With HSE12s, we obtain for Pd6AgAl2 in Fmmm a DOS within ~0.2 eV of E<sub>F</sub> of 0.250 states/eV per atom.
Calculations on the Ti-V-Cu compound TiV<sub>2</sub>Cu in No. 99 (fixed TiNb<sub>2</sub>Cu cell) with AM05 yield a DOS within ~0.2 eV of E<sub>F</sub> of 1.437 states/eV per atom and an avg. Fermi velocity v<sub>F</sub> of 1.983 10⁵ m/s.
With r²SCAN, we obtain for ordered Zr<sub>0.5</sub>Ti<sub>0.5</sub>PdCuAl in No. 115 ([001] axis strained uniaxially by +2.25%) a DOS within ~0.2 eV of E<sub>F</sub> of 0.431 states/eV per atom, an energy relative to the unstrained structure of 1.832 meV per atom and a uniaxial normal stress (compression negative) of 1.574 GPa.
With TASK, we obtain for SnPt<sub>2</sub>S<sub>2</sub>Se<sub>4</sub> in No. 156 ([1-100] axis strained uniaxially by -2.4%) (remark: doubtful: the average over energy may be far from the value at the Fermi level itself, and can even change the other way) a DOS within ~0.2 eV of E<sub>F</sub> of 0.063 states/eV per atom.
Calculations on rhombohedral perovskite LaNiO<sub>3</sub> ([1-100] axis strained uniaxially by -1.2%) with r²SCAN (remark: doubtful: the differences between the cells may be largely numerical noise or rounding) yield a DOS within ~0.2 eV of E<sub>F</sub> of 0.295 states/eV per atom.
Calculations on Sc<sub>2</sub>SbBi in No. 166 with HSE06 yield a DOS within ~0.2 eV of E<sub>F</sub> of 0.123 states/eV per atom.
Calculations on La2RhPdB2N2 in P-4m2 with SCAN yield a DOS within ~0.2 eV of E<sub>F</sub> of 0.275 states/eV per atom.
Calculations on strontium palladium arsenide (Sr<sub>2</sub>Pd<sub>4</sub>As<sub>3</sub>) in No. 119 (at 4 gigapascals) with LDA yield a DOS within ~0.2 eV of E<sub>F</sub> of 0.471 states/eV per atom.